Relaxed structures from a DFT study of the aqueous cleavage of the Si-O bond of Si(OSiH3)2(OH)-OH (a cluster model of SiO2) by F⁻ with NH4⁺; 3 further explicit waters, its parts already together

They can include metastable forms and fragments. Learned potentials proposed many of the starting structures.

The reactants' complex (1 F, 18 H, 1 N, 7 O and 3 Si atoms, singlet), relaxed in B3LYP-D4 in a continuum of water:
30
pbc="F F F"
O -0.534 -1.204 0.466
Si -0.217 0.13 1.355
O -1.337 1.228 0.918
Si -1.838 2.486 -0.011
O -0.415 -0.164 2.944
Si -1.387 0.085 4.25
O 1.302 0.658 1.165
F 2.335 0.677 -1.131
N 0.456 0.849 -2.956
O 1.3 -3.073 0.181
O -1.607 -0.84 -2.033
O 3.187 -1.769 -1.25
H 0.161 -1.925 0.399
H -3.02 2.064 -0.798
H -0.754 2.905 -0.934
H -2.206 3.618 0.87
H -2.715 -0.536 4.024
H -0.736 -0.541 5.423
H -1.561 1.538 4.488
H 1.713 0.679 0.24
H 1.23 0.797 -2.227
H 0.807 0.52 -3.861
H 0.143 1.82 -3.058
H -0.352 0.254 -2.657
H 1.71 -3.337 1.018
H 2.026 -2.636 -0.342
H -1.297 -0.996 -1.108
H -2.482 -0.434 -1.944
H 3.207 -2.034 -2.181
H 2.882 -0.818 -1.25

The products' complex (1 F, 18 H, 1 N, 7 O and 3 Si atoms, singlet), relaxed in B3LYP-D4 in a continuum of water:
30
pbc="F F F"
O 1.04 0.005 0.35
Si 1.207 1.495 0.84
O 0.951 2.607 -0.33
Si 0.479 2.777 -1.901
O 0.262 1.885 2.115
Si -0.97 1.318 3.053
O 0.807 -2.091 1.977
F 2.714 1.802 1.357
N -1.398 -0.827 -0.637
O -0.356 -1.516 -3.22
O 1.992 -0.881 -1.975
O -1.718 -2.9 1.317
H -1.68 -1.638 -0.05
H 0.076 4.187 -2.103
H 1.604 2.444 -2.807
H -0.665 1.879 -2.19
H -1.969 0.614 2.213
H -1.602 2.478 3.722
H -0.44 0.381 4.073
H 0.893 -1.769 2.887
H -1.217 -1.121 -1.619
H -0.498 -0.442 -0.245
H 0.931 -1.283 1.4
H -2.128 -0.109 -0.615
H -0.552 -0.863 -3.909
H 0.533 -1.256 -2.865
H 1.68 -0.521 -1.095
H 2.494 -0.159 -2.382
H -1.669 -3.82 1.019
H -0.8 -2.677 1.621

An intermediate (1 F, 18 H, 1 N, 7 O and 3 Si atoms, singlet), relaxed in B3LYP-D4 in a continuum of water:
30
pbc="F F F"
O -1.023 0.841 -0.771
Si 0.55 0.616 -0.202
O 1.636 1.881 -0.276
Si 2.661 2.504 -1.397
O 0.085 1.068 1.443
Si 0.612 2.32 2.364
O 1.037 -0.914 0.277
F 0.984 0.153 -1.833
N -2.005 -1.729 -1.513
O -1.938 -2.886 1.058
O -1.771 -0.597 2.536
O 0.414 -2.239 -2.968
H -1.614 1.179 -0.083
H 3.712 1.528 -1.781
H 1.938 2.943 -2.616
H 3.313 3.685 -0.78
H 2.066 2.243 2.656
H -0.118 2.237 3.656
H 0.315 3.642 1.755
H 0.932 -1.055 1.228
H -2.901 -1.845 -1.996
H 0.744 -1.402 -2.573
H -1.816 -0.722 -1.329
H -1.227 -2.091 -2.102
H -1.116 -3.386 1.176
H -1.832 -2.081 1.628
H -1.084 0.019 2.174
H -1.514 -0.747 3.458
H 0.979 -2.931 -2.593
H -2.018 -2.232 -0.594

An intermediate (1 F, 18 H, 1 N, 7 O and 3 Si atoms, singlet), relaxed in B3LYP-D4 in a continuum of water:
30
pbc="F F F"
O -0.436 -1.185 -0.245
Si 1.212 -0.729 -0.985
O 0.437 0.552 -1.691
Si 0.88 1.875 -2.562
O 1.818 -0.494 0.541
Si 3.246 0.04 1.164
O 1.201 -2.255 -1.644
F 2.712 -0.339 -1.734
N -2.967 1.987 -0.812
O -2.085 -1.225 2.984
O -0.629 -3.062 1.583
O -1.571 0.742 1.097
H -0.437 -1.961 0.397
H 1.902 2.673 -1.841
H 1.409 1.49 -3.893
H -0.337 2.701 -2.746
H 4.362 -0.876 0.822
H 3.088 0.076 2.638
H 3.567 1.404 0.679
H 1.995 -2.461 -2.158
H -3.825 2.455 -0.512
H -3.237 1.308 -1.529
H -2.393 2.692 -1.282
H -0.866 -0.419 0.259
H -3.032 -1.417 3.056
H -2.019 -0.48 2.34
H -1.157 -2.484 2.192
H 0.203 -3.236 2.05
H -2.127 1.25 0.4
H -0.916 1.375 1.43

An intermediate (1 F, 18 H, 1 N, 7 O and 3 Si atoms, singlet), relaxed in B3LYP-D4 in a continuum of water:
30
pbc="F F F"
O 0.381 -0.731 0.456
Si -0.407 0.668 0.063
O -1.569 1.228 1.097
Si -1.583 2.288 2.358
O -0.266 1.306 -1.453
Si 0.744 2.387 -2.178
O -1.81 -0.421 -0.707
F 0.803 1.687 0.709
N 2.591 -0.671 1.917
O -1.661 -2.508 1.026
O 1.142 -2.385 -1.606
O -1.091 -1.602 -2.947
H 1.24 -0.663 1.025
H -1.234 3.658 1.91
H -0.643 1.865 3.424
H -2.962 2.292 2.903
H 2.159 1.959 -2.056
H 0.371 2.432 -3.611
H 0.588 3.741 -1.593
H -2.034 -1.186 -0.119
H 2.465 -0.141 2.783
H 2.907 -1.606 2.186
H -1.572 -0.825 -1.6
H 3.365 -0.231 1.414
H -0.788 -2.057 1.056
H -2.033 -2.405 1.916
H 0.892 -1.839 -0.82
H 1.087 -3.304 -1.304
H -0.85 -0.986 -3.656
H -0.232 -1.949 -2.594
